Simulation summary

When PdIn2Br4Cl2 (I4/mmm) (-1.5% uniaxial strain along [001]) is calculated with DFT-r2SCAN, the energy relative to the unstrained cell is 0.353 meV/atom and the uniaxial stress, positive in tension is -0.218 GPa.

We ran EAM (force field) on TiCoNi$_{2}$ (P4/mmm) ((001) plane strained biaxially by +1%) and found that its energy relative to the unstrained cell is 0.965 meV/atom and its mean in-plane stress, positive in tension is 1.201 GPa.

We ran PET-OMat-S (machine-learned potential) on Mn$_{2}$Ga$_{2}$Si (P-3m1) ((0001) plane strained biaxially by -2%) and found that its energy relative to the unstrained cell is 8.996 meV/atom and its mean in-plane stress, positive in tension is -5.079 GPa.

When Sn$_{8}$Ge$_{7}$Si (P3m1) ((11-20) plane strained biaxially by +0.5%) is calculated with PET-OMat-S (machine-learned potential), the energy relative to the unstrained cell is 0.416 meV/atom and the mean in-plane stress, positive in tension is 0.452 GPa.

We ran LAK on SrGa$_{2}$ (P6/mmm) (+3% strain applied along the [1-100] axis) (remark: doubtful) and found that its energy relative to the unstrained cell is 8.569 meV/atom.

We ran DFT-r2SCAN on WMoRu5Ag (Amm2) (+0.8% biaxial strain in the (001) plane) and found that its energy relative to the unstrained cell is 2.774 meV/atom and its mean in-plane stress, positive in tension is 4.133 GPa.

When PtNi$_{2}$Cu$_{3}$ (Amm2) (+2.25% [001]/[100] shear strain) is calculated with PET-OMat-S (machine-learned potential), the energy relative to the unstrained cell is 0.709 meV/atom and the shear stress is 0.829 GPa.

We ran MACE-MPA-0 (machine-learned potential) on Pu$_{3}$Sn (P4mm) ((100) plane strained biaxially by +1.5%) (remark: doubtful) and found that its energy relative to the unstrained cell is 2.674 meV/atom and its mean in-plane stress, positive in tension is 1.078 GPa.

We ran EAM (force field) on Ti$_{4}$Mo$_{3}$ (Cm) ((010) plane strained biaxially by -2%) and found that its energy relative to the unstrained cell is 8.767 meV/atom and its mean in-plane stress, positive in tension is -4.219 GPa.

When In3AlP2Sb2 (P3m1) (-0.5% biaxial strain in the (10-10) plane) is calculated with DFT-r2SCAN, the energy relative to the unstrained cell is 0.388 meV/atom and the mean in-plane stress, positive in tension is -0.464 GPa.

We ran DFT-r2SCAN on gamma-ZrH ((001) plane strained biaxially by +0.8%) and found that its energy relative to the unstrained cell is 0.833 meV/atom and its mean in-plane stress, positive in tension is 1.423 GPa.

We ran Stillinger-Weber (force field) on zinc-blende HgSe (F-43m) (+3.6% shear strain between [110] and [001]) and found that its energy relative to the unstrained cell is 2.589 meV/atom and its shear stress is 0.818 GPa.

We ran PET-OMat-S (machine-learned potential) on AgCo$_{4}$ (I4/m) ((001) plane strained biaxially by -3%) and found that its energy relative to the unstrained cell is 12.41 meV/atom and its mean in-plane stress, positive in tension is -5.960 GPa.

When GeSe$_{2}$ (I-42d) ((110) plane strained biaxially by -1%) is calculated with DFT-PBEsol, the energy relative to the unstrained cell is 0.601 meV/atom and the mean in-plane stress, positive in tension is -0.359 GPa.

When VRh3 (Pm-3m) (+0.8% biaxial strain in the (111) plane) is calculated with CHGNet 0.3.0 (machine-learned potential), the energy relative to the unstrained cell is 1.700 meV/atom and the mean in-plane stress, positive in tension is 2.410 GPa.

We ran MACE-MPA-0 (machine-learned potential) on Bi$_{8}$Te$_{3}$ (R-3m) ((0001) plane strained biaxially by -1.5%) and found that its energy relative to the unstrained cell is 2.175 meV/atom and its mean in-plane stress, positive in tension is -0.644 GPa.

We ran PET-MAD-S 1.6 (machine-learned potential) on Ta3MoN2 (P3m1) (-1.5% biaxial strain in the (0001) plane) and found that its energy relative to the unstrained cell is 6.320 meV/atom and its mean in-plane stress, positive in tension is -5.164 GPa.

We ran MACE-MPA-0 (machine-learned potential) on Fe3Ir (P63/mmc) (-1.5% biaxial strain in the (0001) plane) and found that its energy relative to the unstrained cell is 3.636 meV/atom and its mean in-plane stress, positive in tension is -3.470 GPa.

When delafossite AgInO$_{2}$ (R-3m) ((11-20) plane strained biaxially by -1%) is calculated with PET-OMAD-S+D3(BJ) (machine-learned potential), the energy relative to the unstrained cell is 2.405 meV/atom and the mean in-plane stress, positive in tension is -2.688 GPa.

When Ga$_{8}$TeSe$_{4}$S$_{3}$ (P3m1) ((0001) plane strained biaxially by -2.4%) is calculated with PET-OMAD-S+D3(BJ) (machine-learned potential), the energy relative to the unstrained cell is 10.38 meV/atom and the mean in-plane stress, positive in tension is -3.224 GPa.

When CaInF$_{6}$ (Fm-3m) ((001) plane strained biaxially by +1.5%) is calculated with MACE-MPA-0 (machine-learned potential), the energy relative to the unstrained cell is 1.218 meV/atom and the mean in-plane stress, positive in tension is 0.566 GPa.

When NiCu$_{6}$ (C2/m) (+1.5% strain applied along the [010] axis) is calculated with GFN1-xTB (tight binding), the energy relative to the unstrained cell is 0.481 meV/atom and the uniaxial stress, positive in tension is 0.548 GPa.

We ran MACE-MPA-0 (machine-learned potential) on 2H-BaNiO3 ((0001) biaxial strain, ε = +2%) and found that its energy relative to the unstrained cell is 7.644 meV/atom and its mean in-plane stress, positive in tension is 4.397 GPa.

When Y$_{2}$C electride (R-3m) ((10-10) plane strained biaxially by -1.5%) is calculated with SevenNet-l3i5 (machine-learned potential), the energy relative to the unstrained cell is 4.276 meV/atom and the mean in-plane stress, positive in tension is -2.023 GPa.